Cs4Au4Se7 [Pmc21] (no spin) was studied in r2SCAN, where its crystal density equals 6.03 g cm⁻³ and its cohesive energy of the solid equals 2.93 eV atom⁻¹.
Cu2HgSnTeSe3 [No. 8] was studied in r2SCAN+rVV10, where its crystal density equals 6.58 g cm⁻³, its signed distance to the hull of all other phases (positive above) equals 30 meV/atom, its cohesive energy of the solid equals 3.16 eV atom⁻¹ and its N(E_F) equals 0.02 per eV per atom.
DyCu5Ga7 [Imm2] was studied in r2SCAN, where its crystal density equals 8.42 g cm⁻³, its signed distance to the hull of all other phases (positive above) equals 20 meV/atom and its N(E_F) equals 0.23 per eV per atom.
Ca2VWO6 [No. 14] was studied in r2SCAN, where its crystal density equals 5.92 g cm⁻³, its signed distance to the hull of all other phases (positive above) equals -12 meV/atom and its cohesive energy of the solid equals 6.29 eV atom⁻¹.
BaHf7AsO16 [No. 1] was studied in r2SCAN, where its crystal density equals 8.85 g cm⁻³, its signed distance to the hull of all other phases (positive above) equals 124 meV/atom and its cohesive energy of the solid equals 7.24 eV atom⁻¹.
Li2Zn2W2O9 [No. 14] (no spin) was studied in r2SCAN, where its crystal density equals 6.88 g cm⁻³ and its cohesive energy of the solid equals 5.34 eV atom⁻¹.
Within revTPSS, La2Pt3Si [No. 26] is found to have a crystal density of 11.96 g cm⁻³ and a N(E_F) of 0.61 per eV per atom.
Bi12GaO20 [I23] was studied in r2SCAN+rVV10, where its crystal density equals 9.48 g cm⁻³, its signed distance to the hull of all other phases (positive above) equals 18 meV/atom, its cohesive energy of the solid equals 4.12 eV atom⁻¹ and its N(E_F) equals 0.36 per eV per atom.
Sc4O4Se3 [No. 38] was studied in r2SCAN+rVV10, where its crystal density equals 4.80 g cm⁻³, its signed distance to the hull of all other phases (positive above) equals 46 meV/atom and its cohesive energy of the solid equals 6.23 eV atom⁻¹.
tetradymite Bi2Te2S was studied in r2SCAN+rVV10, where its crystal density equals 7.31 g cm⁻³, its signed distance to the hull of all other phases (positive above) equals -10 meV/atom and its cohesive energy of the solid equals 2.95 eV atom⁻¹. When Bi2Te2S (R-3m) is measured, the density is 7.3 g/cm³ (tetradymite, natural mineral).
InHf4S8 [No. 166] was studied in r2SCAN+rVV10, where its crystal density equals 5.47 g cm⁻³, its signed distance to the hull of all other phases (positive above) equals 40 meV/atom, its cohesive energy of the solid equals 5.79 eV atom⁻¹ and its N(E_F) equals 0.31 per eV per atom.
Within r2SCAN, SrGa2As2 [No. 10] is found to have a crystal density of 5.13 g cm⁻³, a signed distance to the hull of all other phases (positive above) of -21 meV/atom and a cohesive energy of the solid of 3.43 eV atom⁻¹. Measurements on SrGa2As2 (P2/m) find a density of 5.175 g/cm³ (monoclinic, 200 K, X-ray density).
Within r2SCAN, AgNiPd2O6 [No. 12] is found to have a crystal density of 6.01 g cm⁻³, a signed distance to the hull of all other phases (positive above) of 42 meV/atom and a cohesive energy of the solid of 3.85 eV atom⁻¹.
Within LDA, rutile GeO2 [P42/mnm] is found to have a crystal density of 6.33 g cm⁻³ and a signed distance to the hull of all other phases (positive above) of -504 meV/atom. In the lab, it shows a density of 6.24 g/cm³ (tetragonal).
Within r2SCAN, La4Ni3Zn [Pmm2] is found to have a crystal density of 6.90 g cm⁻³, a signed distance to the hull of all other phases (positive above) of 21 meV/atom, a cohesive energy of the solid of 4.16 eV atom⁻¹ and a N(E_F) of 0.90 per eV per atom.
Within r2SCAN, CaNb2N4 [No. 62] is found to have a crystal density of 5.58 g cm⁻³, a signed distance to the hull of all other phases (positive above) of -36 meV/atom and a cohesive energy of the solid of 6.13 eV atom⁻¹.
La3Si [Pnma] was studied in PBEsol, where its crystal density equals 6.24 g cm⁻³, its signed distance to the hull of all other phases (positive above) equals 24 meV/atom and its N(E_F) equals 1.12 per eV per atom.
Ca4Ag3In [No. 166] was studied in LDA, where its crystal density equals 5.27 g cm⁻³, its signed distance to the hull of all other phases (positive above) equals 15 meV/atom and its N(E_F) equals 0.56 per eV per atom.
MnPd4Al3 [No. 166] was studied in r2SCAN, where its crystal density equals 8.10 g cm⁻³, its signed distance to the hull of all other phases (positive above) equals 19 meV/atom, its cohesive energy of the solid equals 4.61 eV atom⁻¹ and its N(E_F) equals 0.32 per eV per atom.
Ra4GeSiSe8 [Pmc21] was studied in r2SCAN+rVV10, where its crystal density equals 6.18 g cm⁻³, its signed distance to the hull of all other phases (positive above) equals 13 meV/atom and its cohesive energy of the solid equals 4.26 eV atom⁻¹.
Within rev-vdW-DF2, HgAl2Se2 [No. 166] is found to have a crystal density of 4.97 g cm⁻³.
Li2TlBr5 [No. 8] was studied in r2SCAN+rVV10, where its crystal density equals 3.76 g cm⁻³, its signed distance to the hull of all other phases (positive above) equals 81 meV/atom and its cohesive energy of the solid equals 2.70 eV atom⁻¹.
Within r2SCAN, FeNi4 [No. 65] is found to have a crystal density of 8.96 g cm⁻³, a signed distance to the hull of all other phases (positive above) of 2 meV/atom, a cohesive energy of the solid of 4.76 eV atom⁻¹ and a N(E_F) of 0.63 per eV per atom. Measurements on Fe0.2Ni0.8 (alloy, fcc, Fm-3m) find a density of 8.65 g/cm³ (298 K).
gallium antimonide-I was studied in r2SCAN+rVV10, where its crystal density equals 5.58 g cm⁻³ and its cohesive energy of the solid equals 3.11 eV atom⁻¹. Experiment gives it a density of 5.6 g/cm³ (solid at its melting point) and a cohesive energy of 2.96 eV per atom (heats of formation).